Computed values

* ordered Mg0.5Cd0.5I2 (space group P-3m1): DFT-HSE06 computed least direct gap 3.68 eV